Crystal & Symmetry & System & Functional & Remark & Result \\
\hline
tetragonal CuAl$_{2}$ & No. 140 & isolated 4.8 nm thick (110) slab, [001] transport at 300 K, 45-atomic-layer slab with two Al-terminated surfaces, each cleaved 1.35 Å above the underlying Al layer, from projections onto atom-centered spheres & r2SCAN meta-GGA & - & share of the ballistic conductance (layer 31 from the top, Cu) 5.0 %; share of the ballistic conductance (layer 32 from the top, Al) 1.0 %; share of the ballistic conductance (layer 33 from the top, Al) 2.0 %; share of the ballistic conductance (layer 34 from the top, Al) 1.0 %; share of the ballistic conductance (layer 35 from the top, Cu) 5.0 %; share of the ballistic conductance (layer 36 from the top, Al) 1.0 % \\
orthorhombic MgZnO$_{2}$ & No. 26 & Ga-on-Zn substitution ($\mathrm{Ga_{Zn}}$), ordered alloy, under the most favorable growth conditions for the defect, Δμ_Ga = -0.48 eV and Δμ_Zn = 0 eV relative to the elemental phases & r²SCAN with HSE06 band edges & the host itself is unstable; the chemical potentials are unsure; not checked against measurements & formation energy with Fermi level at valence band top (charge +1) -3.12 eV; formation energy with Fermi level in mid gap -1.19 eV \\
orthorhombic Mo$_{2}$C & No. 60 & Au diffusion by exchange with a vacancy, on the Mo site, paired with a V_Mo, axes a < c < b, rich limits from the pure elements or spontaneous vacancy formation, competing phases ignored & optB86b-vdW on r²SCAN geometries & the same calculation in r2SCAN missed its lab check; diffusion in real samples may be far faster & activation energy of diffusion with equilibrium vacancies (Mo-rich) 5.12 eV; activation energy of diffusion with equilibrium vacancies (C-rich) 4.84 eV \\
loss of H⁺ and H$_{2}$O from [Hf(HPO$_{4}$)(H$_{2}$O)$_{6}$]²⁺ to give [Hf(HPO$_{4}$)(OH)(H$_{2}$O)$_{4}$]⁺ in aqueous solution & - & ligand, in any protonation state: phosphate & ωB97M-V/SMD//B3LYP-D4 with 12 explicit outer waters plus a DLPNO-CCSD(T) correction found without them & the same calculation in ωB97M-V/SMD missed its lab check; the method's mean absolute error on like measurements is 1.9 log units & pKa at 25 °C 0.2 \\